Relaxed structures from a DFT study of a regular Al-O bond near the interface of amorphous Al2O3 on amorphous SiO2

They can include metastable forms and reference structures, such as a clean host or a free molecule. Learned potentials proposed many of the starting structures, and made any amorphous part.

A reaction's end (Al52FHO148Si35), relaxed in r2SCAN:
237
Lattice="11 0 0 0 11 0 0 0 24.3453" pbc="T T T"
Al 1.904 9.181 0.018
Al 5.425 1.059 0.133
Al 2.521 2.885 0.075
O 0.957 2.081 0.25
Si 7.005 7.515 0.258
O 3.84 8.988 0.267
O 4.178 2.262 0.432
Si 8.763 5.247 0.371
O 3.032 6.149 0.373
Al 5.871 4.911 0.605
Al 10.499 2.935 0.797
O 2.268 10.806 0.78
Al 0.549 0.504 1.052
O 7.538 4.438 1.115
O 9.743 1.412 1.248
O 5.97 6.627 1.197
Al 9.806 7.809 1.208
O 8.039 8.374 1.224
O 9.429 6.09 1.624
O 1.723 8.255 1.575
Al 3.722 10.229 1.616
O 2.611 3.578 1.729
O 5.119 0.298 1.759
Al 2.327 6.588 1.882
Al 4.174 2.94 2.144
O 5.345 4.205 2.111
O 10.843 3.606 2.394
Al 8.52 1.234 2.498
O 10.434 8.597 2.598
O 7.463 10.851 2.741
O 7.078 2.308 2.815
O 1.131 5.624 2.765
Al 7.378 9.12 2.834
O 0.502 10.996 2.76
Al 10.271 5.219 2.924
Al 5.36 6.856 2.933
Al 1.172 9.342 2.933
Al 7.065 4.141 2.954
O 5.763 8.529 2.974
Al 1.522 3.785 3.084
O 3.599 6.601 3.239
O 3.022 9.932 3.19
Al 5.959 0.939 3.295
O 4.428 2.078 3.667
O 8.666 4.392 3.74
O 1.661 2.093 3.805
O 6.31 5.674 3.923
O 9.434 1.285 3.973
O 8.329 8.389 4.099
Al 0.199 1.176 4.182
O 10.098 6.305 4.261
Al 10.148 8.038 4.314
O 2.681 4.162 4.43
O 0.945 8.547 4.516
Al 3.843 10.351 4.668
O 5.515 10.921 4.723
Al 3.074 5.806 4.796
Al 3.069 2.378 4.922
Al 9.066 5.243 5.309
Al 9.035 2.131 5.472
O 10.803 2.719 5.454
O 0.14 10.897 5.538
O 2.899 0.562 5.571
O 7.221 1.809 5.611
O 3.55 8.849 5.582
Al 6.196 5.904 5.746
Al 7.832 8.223 5.803
O 4.402 5.657 5.903
Al 1.882 8.322 5.945
O 7.963 6.384 6.065
O 2.044 6.595 6.128
O 6.066 7.715 6.136
Al 6.587 0.209 6.223
O 9.814 8.318 6.176
O 7.941 10.013 6.159
O 8.687 3.705 6.346
Al 9.66 10.35 6.521
Al 1.538 0.087 6.574
O 10.378 5.474 6.561
O 3.406 2.902 6.706
O 6.14 4.355 6.808
Al 4.752 8.621 6.819
O 9.308 1.124 6.949
Al 10.655 3.758 6.868
Al 7.211 2.978 7.112
Al 4.399 4.355 7.216
O 5.627 10.074 7.225
O 1.701 9.47 7.341
O 1.286 4.138 7.501
Al 9.855 6.866 7.536
F 6.326 1.472 7.729
Al 1.758 5.784 7.723
O 1.19 1.309 7.751
Al 2.164 2.757 8.091
O 10.185 10.36 8.247
Al 10.451 1.209 8.392
O 3.433 5.393 8.4
O 0.493 6.901 8.402
H 4.825 2.279 8.548
O 10.202 3.008 8.455
O 8.815 8.072 8.51
O 4.029 8.705 8.471
O 8.865 5.673 8.736
O 4.721 3.208 8.81
O 7.515 3.365 8.962
Al 2.464 9.371 8.98
Al 5.759 9.568 8.951
Al 8.99 9.624 9.286
Al 9.119 4.032 9.351
Al 7.816 6.941 9.372
O 7.367 10.282 9.378
O 6.255 7.829 9.544
O 5.094 0.04 9.729
O 1.974 2.75 9.87
Al 6.068 3.642 9.907
O 2.484 10.843 9.949
O 10.878 0.966 10.219
Al 3.614 5.343 10.239
Al 0.658 6.889 10.178
O 1.695 5.457 10.25
O 1.885 8.216 10.277
O 5.521 5.226 10.37
Al 6.714 0.564 10.521
Al 1.637 1.235 10.769
O 8.34 1.151 10.94
O 9.918 4.136 10.918
O 9.57 9.801 10.899
O 5.989 2.339 11.111
O 7.772 6.64 11.104
O 3.986 6.9 11.073
Al 5.855 6.939 11.142
O 10.297 7.208 11.145
Al 4.053 10.793 11.116
Si 9.702 0.35 11.252
Al 1.433 3.947 11.28
Si 2.897 7.99 11.612
O 3.304 4.125 11.655
O 3.645 9.323 11.923
O 3.13 0.986 12.05
O 5.831 10.878 11.958
Si 9.043 7.019 12.12
O 0.963 2.339 12.161
O 7.646 3.921 12.151
Si 9.228 4.251 12.385
Si 6.496 2.904 12.598
O 0.921 4.874 12.699
O 1.974 7.333 12.737
O 5.997 7.759 12.69
O 10.231 0.581 12.764
O 9.266 5.714 13.045
O 8.555 8.195 13.106
Si 3.742 4.012 13.247
Si 10.83 1.985 13.318
O 5.352 3.833 13.273
O 9.737 3.143 13.407
Si 6.124 0.209 13.514
O 6.914 1.649 13.53
Si 1.68 5.955 13.582
Si 3.277 1.105 13.689
Si 7.051 8.356 13.745
O 3.145 2.691 13.989
O 3.152 5.322 13.999
O 6.894 9.954 14.124
O 4.689 0.507 14.19
O 2.176 0.214 14.448
O 0.77 6.409 14.811
O 0.243 1.787 14.857
O 6.947 7.592 15.167
Si 1.104 0.638 15.592
O 0.237 10.379 16.058
Si 0.048 6.496 16.233
O 9.867 5.395 16.42
O 10.42 7.972 16.466
Si 6.871 7.765 16.769
O 1.85 1.261 16.86
O 7.162 9.356 17.093
Si 10.738 9.365 17.217
O 1.184 6.245 17.337
O 5.429 7.263 17.295
O 8.135 1.156 17.539
O 7.834 6.668 17.464
Si 8.87 5.464 17.709
O 1.77 3.696 17.761
O 8.201 3.965 17.912
O 3.246 8.336 17.944
Si 7.961 10.527 17.926
O 9.464 9.973 17.979
Si 1.95 2.158 18.183
Si 1.911 5.207 18.317
O 3.46 5.677 18.322
Si 4.242 7.113 18.351
O 0.801 9.155 18.397
Si 8.087 2.466 18.567
O 3.411 1.939 18.85
O 9.76 6.014 18.956
Si 2.259 9.021 19.023
O 0.873 1.62 19.297
O 7.188 10.587 19.344
O 6.709 2.203 19.409
O 2.791 10.471 19.435
O 9.252 2.4 19.715
O 1.139 5.226 19.751
O 4.703 7.278 19.908
Si 3.456 0.81 20.017
Si 6.493 0.781 20.187
Si 10.676 5.723 20.262
O 2.279 8.053 20.32
O 4.944 0.51 20.429
Si 0.942 1.388 20.919
Si 9.62 3.093 21.149
O 9.767 4.667 21.06
Si 3.619 7.558 21.105
O 2.536 1.344 21.266
O 10.901 6.878 21.337
O 0.313 0.03 21.526
O 7.108 0.717 21.649
O 0.074 2.549 21.617
O 3.34 6.279 22.018
O 4.223 8.778 21.973
O 8.469 2.819 22.245
O 9.91 9.033 22.235
Si 10.978 7.843 22.608
Si 10.371 10.482 22.729
Si 7.909 1.421 22.832
O 1.475 8.389 22.894
O 9.174 0.465 23.093
O 2.522 4.062 23.193
Si 4.85 9.29 23.342
O 5.036 10.859 23.334
Si 3.45 5.368 23.356
O 5.015 4.913 23.505
O 6.248 8.484 23.61
O 7.888 6.349 23.855
O 10.452 7.306 24.043
O 7.015 1.649 24.146
O 9.819 4.203 24.175
O 0.117 10.244 24.19

A reaction's end (Al52FHO148Si35), relaxed in r2SCAN:
237
Lattice="11 0 0 0 11 0 0 0 24.3453" pbc="T T T"
Al 2.515 2.873 0.035
Al 5.42 1.052 0.058
O 0.952 2.066 0.225
Si 7.036 7.479 0.236
O 3.858 8.979 0.195
O 3.059 6.136 0.288
O 4.144 2.205 0.405
Si 8.803 5.221 0.358
Al 5.921 4.855 0.579
O 2.274 10.784 0.717
Al 10.512 2.924 0.811
Al 0.561 0.488 1.008
O 7.589 4.408 1.12
Al 9.847 7.8 1.137
O 6.002 6.581 1.165
O 8.078 8.354 1.184
O 9.766 1.418 1.333
O 1.766 8.23 1.498
Al 3.747 10.221 1.546
O 9.496 6.087 1.579
O 5.178 0.261 1.685
O 2.612 3.558 1.698
Al 2.373 6.563 1.804
Al 4.17 2.91 2.11
O 5.398 4.117 2.072
O 10.888 3.623 2.381
O 10.49 8.544 2.544
Al 8.589 1.262 2.626
O 1.191 5.637 2.744
O 0.529 10.938 2.708
Al 7.444 9.112 2.797
O 7.542 10.857 2.755
Al 10.312 5.238 2.913
Al 5.402 6.852 2.891
O 5.832 8.517 2.909
Al 1.218 9.286 2.862
O 7.135 2.295 3.008
Al 7.115 4.149 2.962
Al 1.549 3.782 3.077
O 3.638 6.613 3.144
O 3.049 9.956 3.126
Al 5.964 0.893 3.228
O 4.42 2.007 3.609
O 8.742 4.452 3.663
O 1.657 2.1 3.854
O 6.341 5.656 3.879
Al 0.311 1.019 4.11
O 9.543 1.362 4.097
O 8.405 8.386 4.06
O 10.209 6.28 4.301
Al 10.207 8.013 4.285
O 2.746 4.175 4.369
O 0.961 8.6 4.473
Al 3.849 10.389 4.622
Al 3.054 5.852 4.7
O 5.564 10.864 4.654
Al 3.128 2.422 4.953
Al 9.138 5.193 5.312
O 3.537 8.865 5.484
O 2.969 0.602 5.58
Al 9.358 2.26 5.605
O 10.941 2.981 5.614
O 0.252 10.937 5.57
Al 6.225 5.955 5.702
O 4.405 5.783 5.782
Al 7.922 8.2 5.769
Al 1.873 8.393 5.922
O 8.019 6.376 6.007
O 1.994 6.642 6.03
O 6.13 7.76 6.034
O 8.435 3.659 6.111
O 7.994 10.001 6.128
Al 6.521 0.011 6.222
O 9.882 8.325 6.161
O 6.653 1.674 6.52
Al 9.723 10.359 6.517
O 10.392 5.417 6.636
Al 1.635 0.185 6.652
O 3.505 3.015 6.668
Al 4.715 8.522 6.706
O 9.414 1.136 6.933
O 6.086 4.582 6.927
Al 10.974 3.846 7.104
Al 7.111 3.183 7.166
Al 4.34 4.567 7.217
O 5.556 9.985 7.238
O 1.764 9.526 7.349
Al 9.928 6.833 7.587
O 1.533 4.229 7.75
Al 1.87 5.94 7.689
O 1.312 1.433 7.825
O 10.236 10.371 8.242
Al 2.532 2.835 8.327
O 3.536 5.864 8.259
O 4.005 8.519 8.336
Al 10.531 1.243 8.423
O 0.564 6.907 8.444
O 10.16 3.052 8.495
O 8.891 8.005 8.515
O 8.909 5.591 8.72
Al 5.766 9.209 8.878
O 7.333 3.376 8.95
O 4.185 3.646 9.016
Al 2.559 9.321 8.988
Al 9.034 9.582 9.24
O 7.36 10.118 9.176
Al 8.951 3.966 9.404
Al 7.892 6.841 9.362
O 6.297 7.584 9.422
F 5.736 1.616 9.572
Al 5.789 3.456 9.908
O 1.973 2.675 10.044
Al 3.767 5.354 10.027
O 2.502 10.802 10.003
O 5.095 10.237 10.051
Al 0.811 6.818 10.232
Al 6.625 0.266 10.337
O 10.795 0.977 10.256
O 1.884 5.385 10.289
O 2.001 8.181 10.309
O 5.608 5.17 10.415
O 8.137 1.046 10.858
Al 1.563 1.178 10.879
O 9.503 9.81 10.88
O 9.332 4.018 11.07
O 7.867 6.666 11.104
Al 5.931 6.843 11.126
O 4.079 6.881 11.059
O 10.396 7.218 11.102
Si 9.553 0.37 11.236
Al 3.934 10.653 11.262
Al 1.634 3.893 11.405
H 5.585 1.877 11.705
O 5.79 2.86 11.662
Si 2.975 7.906 11.678
O 5.659 0.4 11.963
O 3.319 4.054 12.013
Si 9.141 7.084 12.094
O 2.985 0.872 12.175
O 3.571 9.255 12.2
O 0.887 2.304 12.251
Si 9.059 4.343 12.616
O 0.788 4.864 12.621
O 6.067 7.841 12.57
O 2.001 7.181 12.71
O 9.997 0.666 12.759
O 7.471 4.297 12.972
O 8.621 8.287 13.045
O 9.386 5.842 13.081
Si 6.318 3.264 13.207
Si 10.71 2.002 13.36
Si 6.036 0.374 13.567
O 9.702 3.221 13.551
Si 3.536 3.972 13.621
Si 1.472 5.918 13.601
Si 7.1 8.459 13.626
Si 3.149 0.979 13.817
O 6.73 1.827 13.851
O 6.908 10.081 13.881
O 5.123 4.014 13.968
O 3.016 2.54 14.212
O 4.588 0.389 14.273
O 2.752 5.195 14.338
O 2.058 0.065 14.561
O 0.486 6.566 14.687
O 0.129 1.702 14.883
O 6.948 7.739 15.069
Si 0.985 0.587 15.658
Si 10.897 6.544 16.172
O 0.081 10.387 16.194
O 9.727 5.431 16.365
O 10.29 7.988 16.585
Si 6.803 7.848 16.67
O 1.767 1.248 16.888
O 7.124 9.429 17.021
O 5.324 7.385 17.137
O 1.113 6.211 17.162
O 7.697 6.709 17.4
Si 10.623 9.366 17.355
O 8.098 1.183 17.559
O 1.734 3.703 17.747
Si 8.739 5.509 17.655
O 8.079 4.008 17.866
O 3.159 8.409 17.915
Si 7.875 10.561 17.94
O 9.353 9.963 18.142
Si 1.893 2.17 18.184
Si 1.847 5.248 18.204
O 3.389 5.746 18.198
Si 4.178 7.177 18.234
O 0.723 9.167 18.508
Si 8.026 2.519 18.55
O 3.353 1.945 18.857
O 9.634 6.047 18.904
Si 2.217 9.048 19.059
O 0.817 1.648 19.307
O 6.985 10.615 19.287
O 6.664 2.251 19.413
O 2.772 10.482 19.512
O 1.065 5.335 19.634
O 9.216 2.517 19.672
O 4.707 7.28 19.781
Si 3.399 0.855 20.059
Si 6.425 0.834 20.188
Si 10.608 5.811 20.178
O 2.304 8.029 20.312
O 4.885 0.646 20.541
Si 0.876 1.436 20.927
Si 3.673 7.523 21.028
Si 9.58 3.184 21.116
O 9.77 4.756 21.054
O 10.834 7.009 21.209
O 2.466 1.401 21.291
O 0.256 0.075 21.534
O 7.17 0.721 21.592
O 0.01 2.602 21.611
O 3.425 6.235 21.945
O 4.29 8.73 21.91
O 8.408 2.904 22.189
O 9.833 9.094 22.243
Si 10.935 7.903 22.531
Si 10.315 10.535 22.739
Si 7.892 1.495 22.788
O 1.44 8.443 22.812
O 9.171 0.578 23.131
O 2.552 4.037 23.141
Si 3.499 5.331 23.293
Si 4.894 9.255 23.283
O 5.092 10.822 23.276
O 5.052 4.855 23.484
O 6.278 8.442 23.583
O 7.914 6.307 23.838
O 10.46 7.3 23.957
O 6.966 1.737 24.077
O 9.842 4.166 24.154
O 0.068 10.246 24.186
Al 1.933 9.162 24.292

A reaction's end (Al52FHO148Si35), relaxed in r2SCAN:
237
Lattice="11 0 0 0 11 0 0 0 24.3453" pbc="T T T"
Al 2.384 8.45 0.025
Al 5.349 1.009 0.131
Al 2.497 2.919 0.112
O 2.873 6.363 0.174
Si 7.131 7.441 0.24
O 1.04 1.965 0.348
O 4.192 8.719 0.347
Si 8.895 5.174 0.402
O 4.073 2.174 0.493
Al 5.996 4.84 0.577
O 2.394 10.326 0.584
Al 0.881 0.231 0.762
Al 10.509 2.824 0.829
O 7.646 4.364 1.124
O 9.436 1.548 1.162
O 6.07 6.568 1.168
Al 9.855 7.78 1.225
O 8.097 8.336 1.238
O 9.526 6.063 1.642
Al 3.838 10.018 1.61
O 5.14 0.199 1.734
O 2.632 3.728 1.723
O 1.863 8.031 1.672
Al 2.38 6.348 1.905
O 5.433 4.133 2.069
Al 4.162 2.977 2.161
O 10.903 3.56 2.381
O 0.63 10.876 2.51
Al 8.507 1.281 2.559
O 10.521 8.536 2.604
Al 7.42 9.107 2.832
O 7.494 10.851 2.789
O 1.165 5.567 2.886
Al 5.433 6.798 2.907
Al 1.258 9.2 2.879
Al 7.131 4.128 2.993
Al 10.309 5.166 2.978
O 5.807 8.484 2.951
O 7.085 2.288 3.098
Al 1.512 3.722 3.145
O 3.682 6.475 3.158
O 3.07 9.871 3.177
Al 5.921 0.879 3.258
O 4.412 2.01 3.605
O 8.757 4.403 3.675
Al 0.331 0.893 3.927
O 1.642 2.047 3.87
O 6.368 5.635 3.919
O 9.605 1.365 3.953
O 8.393 8.384 4.085
O 10.19 6.26 4.342
Al 10.204 7.99 4.333
O 2.775 4.122 4.355
O 0.983 8.555 4.516
Al 3.845 10.316 4.684
O 5.536 10.855 4.692
Al 3.045 5.791 4.761
Al 3.154 2.393 4.954
Al 9.388 2.375 5.394
O 10.835 3.342 5.403
Al 9.163 5.162 5.356
O 2.957 0.574 5.548
O 0.247 10.901 5.457
O 3.55 8.837 5.639
O 4.418 5.785 5.807
Al 6.241 5.957 5.751
Al 7.902 8.216 5.8
O 8.326 3.638 6.024
O 8.03 6.387 6.013
Al 1.86 8.343 5.984
O 1.986 6.596 6.112
O 7.961 10.038 6.103
Al 6.492 0.033 6.236
O 6.126 7.747 6.174
O 9.843 8.346 6.186
Al 9.685 10.435 6.423
Al 1.604 0.189 6.601
O 3.538 3.09 6.586
O 9.435 1.23 6.715
O 6.508 1.658 6.684
O 10.315 5.44 6.758
Al 4.727 8.521 6.892
Al 0.028 3.875 7.042
O 6.096 4.627 7.021
Al 7.085 3.178 7.146
Al 4.325 4.599 7.242
O 5.613 9.991 7.304
O 1.681 9.534 7.373
O 1.129 1.511 7.626
Al 9.803 6.891 7.607
O 1.586 4.194 7.711
Al 1.825 5.918 7.817
F 3.537 1.128 8.178
Al 2.617 2.677 8.218
O 10.058 10.486 8.182
Al 10.455 1.314 8.309
O 3.533 5.922 8.322
O 10.095 3.099 8.367
O 0.46 6.958 8.456
O 8.722 8.114 8.511
O 4.002 8.765 8.555
O 8.712 5.691 8.753
H 4.407 0.585 9
O 7.361 3.294 8.952
O 4.271 3.675 8.97
Al 2.404 9.357 9.033
Al 5.715 9.524 9.019
Al 8.893 9.704 9.225
Al 8.98 4.045 9.334
Al 7.741 6.976 9.425
O 7.261 10.388 9.394
O 4.979 0.112 9.736
O 6.213 7.888 9.655
Al 5.844 3.664 9.818
O 1.956 2.682 9.932
Al 3.717 5.309 10.095
O 2.397 10.764 10.098
O 10.829 1.006 10.166
O 1.764 5.422 10.176
Al 0.685 6.84 10.229
O 1.907 8.164 10.317
O 5.643 5.284 10.412
Al 6.703 0.682 10.561
Al 1.564 1.219 10.813
O 9.493 9.845 10.832
O 8.32 1.227 10.948
O 9.781 4.142 10.882
O 5.922 2.389 11.081
O 4.006 6.82 11.141
Si 9.671 0.386 11.206
O 7.791 6.726 11.155
O 10.332 7.225 11.181
Al 3.962 10.758 11.217
Al 1.534 3.918 11.254
Al 5.864 6.926 11.258
Si 2.924 7.919 11.64
O 3.331 4.112 11.688
O 5.778 10.892 11.912
O 3.704 9.241 11.953
O 3.093 0.97 12.123
O 0.943 2.333 12.191
O 7.59 3.972 12.222
Si 9.075 7.045 12.153
Si 9.18 4.262 12.379
Si 6.434 2.956 12.588
O 0.903 4.893 12.604
O 10.21 0.574 12.719
O 1.967 7.328 12.775
O 6.036 7.733 12.812
O 9.273 5.719 13.053
O 8.614 8.223 13.155
Si 10.788 1.977 13.311
O 5.312 3.847 13.331
Si 3.701 4.007 13.284
O 9.71 3.146 13.388
Si 6.093 0.218 13.485
O 6.856 1.661 13.467
Si 1.622 5.934 13.57
Si 3.249 1.097 13.754
Si 7.117 8.388 13.803
O 3.127 2.681 14.048
O 3.067 5.29 14.047
O 6.922 10.002 14.083
O 4.671 0.471 14.2
O 2.152 0.197 14.507
O 0.659 6.366 14.773
O 0.166 1.74 14.853
O 7.076 7.728 15.275
Si 1.055 0.636 15.619
O 0.217 10.384 16.146
Si 10.971 6.518 16.207
O 10.336 7.996 16.424
O 9.785 5.438 16.457
O 1.809 1.317 16.848
Si 6.87 7.848 16.866
O 5.394 7.294 17.228
O 1.131 6.297 17.299
Si 10.675 9.34 17.254
O 7.077 9.428 17.314
O 8.161 1.191 17.621
O 7.793 6.738 17.598
O 1.716 3.759 17.678
Si 8.838 5.527 17.78
O 3.209 8.35 17.912
O 8.193 4.022 17.982
O 9.434 9.965 18.055
Si 7.959 10.591 18.089
Si 1.866 2.237 18.152
Si 1.862 5.253 18.267
O 3.417 5.71 18.281
Si 4.217 7.133 18.29
O 0.715 8.995 18.425
Si 8.013 2.524 18.611
O 3.3 2.014 18.874
O 9.759 6.071 19.004
Si 2.203 9.007 18.987
O 0.745 1.743 19.238
O 6.523 2.288 19.241
O 2.614 10.522 19.269
O 7.285 10.768 19.565
O 1.123 5.232 19.719
O 4.727 7.293 19.837
Si 3.329 0.79 19.939
O 9.056 2.428 19.874
O 4.832 0.401 20.237
Si 6.335 0.952 20.165
Si 10.681 5.737 20.294
O 2.332 8.112 20.332
Si 0.801 1.401 20.841
O 9.734 4.703 21.088
Si 3.667 7.534 21.051
O 2.39 1.229 21.212
O 10.981 0.102 21.311
Si 9.582 3.135 21.251
O 0 6.84 21.394
O 0.072 2.605 21.627
O 6.635 1.343 21.672
O 3.376 6.204 21.901
O 4.296 8.645 22.041
O 9.907 8.974 22.14
O 8.556 2.849 22.462
Si 0.018 7.883 22.613
Si 10.107 10.511 22.561
O 8.682 0.237 22.744
Si 7.716 1.52 22.843
O 1.524 8.394 22.9
O 2.491 4.079 23.218
Si 3.426 5.379 23.288
Si 5.053 9.167 23.338
O 5.121 10.739 23.357
O 6.47 8.389 23.497
O 4.957 4.927 23.593
O 8.006 6.257 23.867
O 10.831 10.502 23.989
O 10.517 7.365 24.061
O 6.88 1.737 24.203
O 10.008 4.199 24.209

A reaction's end (Al52FHO148Si35), relaxed in r2SCAN:
237
Lattice="11 0 0 0 11 0 0 0 24.3453" pbc="T T T"
Al 5.365 1.015 0.108
Al 2.513 2.928 0.103
O 2.884 6.366 0.134
Si 7.146 7.426 0.213
O 1.056 1.978 0.346
O 4.19 8.73 0.309
Si 8.923 5.169 0.379
O 4.072 2.158 0.48
Al 6.023 4.81 0.553
O 2.381 10.328 0.561
Al 0.875 0.247 0.754
Al 10.533 2.83 0.835
O 7.682 4.365 1.12
O 6.086 6.547 1.133
O 9.462 1.561 1.188
Al 9.871 7.779 1.181
O 8.112 8.32 1.21
O 9.571 6.056 1.614
O 1.881 8.027 1.646
Al 3.847 10.041 1.566
O 5.163 0.21 1.715
O 2.665 3.732 1.726
Al 2.405 6.344 1.867
O 5.465 4.095 2.042
Al 4.187 2.95 2.151
O 10.942 3.573 2.385
O 0.62 10.896 2.502
Al 8.539 1.281 2.583
O 10.537 8.543 2.552
Al 7.443 9.108 2.802
Al 1.271 9.223 2.829
O 7.522 10.851 2.77
O 1.227 5.569 2.917
Al 5.468 6.796 2.864
O 5.832 8.482 2.899
Al 7.168 4.117 2.972
Al 10.341 5.175 2.965
O 7.114 2.286 3.095
O 3.723 6.454 3.098
O 3.073 9.926 3.13
Al 5.955 0.878 3.248
Al 1.552 3.707 3.151
O 4.43 2.002 3.614
O 8.793 4.394 3.688
O 1.689 2.019 3.846
Al 0.349 0.902 3.938
O 6.407 5.627 3.867
O 9.618 1.361 3.993
O 8.421 8.4 4.062
O 10.195 6.286 4.302
Al 10.226 8.016 4.293
O 2.783 4.093 4.406
O 0.98 8.61 4.47
Al 3.866 10.348 4.637
Al 3.051 5.793 4.678
O 5.566 10.85 4.666
Al 3.161 2.365 4.977
Al 9.172 5.199 5.339
Al 9.438 2.341 5.464
O 10.948 3.209 5.486
O 3.551 8.828 5.494
O 0.283 10.93 5.482
O 3.001 0.571 5.594
O 4.425 5.745 5.733
Al 6.251 5.938 5.69
Al 7.931 8.206 5.774
Al 1.881 8.388 5.921
O 8.033 6.38 6.005
O 1.992 6.629 5.988
O 6.136 7.737 6.033
O 8.455 3.662 6.106
O 8 10.019 6.124
Al 6.518 0.015 6.234
O 9.896 8.346 6.16
Al 9.729 10.411 6.455
Al 1.627 0.185 6.624
O 6.637 1.667 6.571
O 3.522 2.984 6.69
O 10.411 5.483 6.674
Al 4.722 8.486 6.729
O 9.502 1.209 6.797
O 6.101 4.571 6.919
Al 10.99 3.894 7.071
Al 7.144 3.178 7.168
Al 4.35 4.556 7.178
O 5.559 9.957 7.216
O 1.753 9.534 7.35
Al 1.852 5.957 7.643
Al 9.934 6.888 7.619
O 1.548 4.244 7.749
O 1.305 1.46 7.78
O 3.54 5.924 8.161
O 10.176 10.444 8.196
Al 2.543 2.848 8.329
Al 10.524 1.289 8.374
O 10.165 3.092 8.443
O 3.989 8.528 8.352
O 0.587 6.921 8.474
O 8.867 8.065 8.505
O 8.914 5.66 8.735
Al 5.724 9.286 8.895
O 7.369 3.433 8.952
O 4.184 3.73 9.005
Al 2.552 9.345 9.016
Al 8.971 9.658 9.201
O 7.301 10.197 9.196
Al 8.986 4.02 9.381
Al 7.877 6.903 9.37
F 5.762 1.712 9.508
O 6.296 7.681 9.482
Al 5.806 3.5 9.886
Al 3.83 5.489 9.89
O 4.961 10.415 9.909
O 2.013 2.671 10.056
O 2.413 10.798 10.053
O 10.764 1.033 10.217
Al 6.562 0.371 10.345
O 5.635 5.242 10.349
O 1.985 5.39 10.321
Al 0.848 6.801 10.259
O 2.019 8.173 10.348
O 8.111 1.128 10.838
O 9.465 9.859 10.835
Al 1.53 1.177 10.885
O 9.452 4.045 11.028
O 7.889 6.705 11.108
O 4.118 6.91 11.066
Si 9.517 0.42 11.191
Al 5.967 6.883 11.174
O 10.446 7.193 11.162
Al 3.951 10.699 11.282
Al 1.674 3.883 11.418
O 5.469 2.943 11.633
Si 3.007 7.919 11.705
H 4.435 3.292 11.778
O 5.687 0.222 11.943
Si 9.162 7.069 12.121
O 2.985 0.888 12.223
O 0.879 2.312 12.248
O 3.329 3.896 12.172
O 3.615 9.272 12.191
Si 9.041 4.304 12.557
O 0.855 4.881 12.624
O 9.985 0.667 12.715
O 7.429 4.181 12.734
O 6.113 7.789 12.681
O 2.098 7.181 12.791
Si 6.254 3.193 13.09
O 9.325 5.792 13.085
O 8.671 8.273 13.084
Si 10.69 1.989 13.341
Si 6.06 0.33 13.514
O 9.682 3.211 13.529
Si 1.506 5.919 13.638
O 6.754 1.792 13.725
Si 7.161 8.463 13.698
Si 3.534 3.9 13.811
Si 3.169 0.933 13.864
O 6.961 10.08 13.931
O 5.145 3.932 14.018
O 4.627 0.369 14.269
O 3.007 2.473 14.369
O 2.748 5.163 14.427
O 2.078 0.015 14.607
O 0.464 6.54 14.684
O 0.106 1.647 14.851
O 7.063 7.818 15.184
Si 0.975 0.567 15.662
Si 10.856 6.561 16.165
O 0.101 10.365 16.239
O 9.706 5.442 16.411
O 10.196 8 16.512
Si 6.828 7.894 16.775
O 1.713 1.296 16.876
O 5.328 7.389 17.124
O 1.083 6.298 17.169
O 7.068 9.46 17.261
Si 10.587 9.322 17.352
O 7.694 6.736 17.514
O 8.131 1.197 17.632
O 1.708 3.779 17.632
Si 8.755 5.544 17.729
O 3.17 8.432 17.91
O 8.124 4.035 17.955
Si 1.816 2.262 18.137
Si 7.909 10.602 18.102
Si 1.823 5.295 18.173
O 3.37 5.78 18.188
Si 4.181 7.196 18.217
O 9.376 9.96 18.19
O 0.66 8.945 18.484
Si 7.961 2.542 18.599
O 3.254 2.021 18.848
O 9.675 6.108 18.95
Si 2.159 9.027 19.016
O 6.47 2.302 19.227
O 0.699 1.831 19.254
O 2.513 10.553 19.329
O 1.073 5.309 19.622
O 7.186 10.77 19.552
O 4.727 7.301 19.763
Si 3.267 0.828 19.946
O 9.004 2.474 19.863
Si 6.27 0.973 20.157
Si 10.637 5.801 20.22
O 4.765 0.434 20.255
O 2.346 8.107 20.334
Si 0.762 1.461 20.847
O 9.732 4.756 21.047
Si 3.7 7.527 21.008
O 2.353 1.318 21.218
Si 9.532 3.196 21.231
O 10.989 0.127 21.302
O 10.958 6.918 21.309
O 6.603 1.362 21.659
O 10.995 2.628 21.652
O 3.423 6.196 21.866
O 4.332 8.638 22.001
O 9.875 9.022 22.144
O 8.472 2.956 22.425
Si 10.994 7.916 22.567
Si 10.101 10.559 22.551
O 8.703 0.341 22.718
Si 7.693 1.589 22.81
O 1.504 8.412 22.874
O 2.507 4.082 23.203
Si 3.451 5.376 23.258
Si 5.07 9.162 23.308
O 5.148 10.735 23.343
O 6.482 8.377 23.476
O 4.976 4.91 23.576
O 8.024 6.24 23.843
O 10.505 7.355 24.006
O 10.816 10.53 23.984
O 6.872 1.789 24.182
O 10.034 4.186 24.194
Al 2.382 8.457 24.336
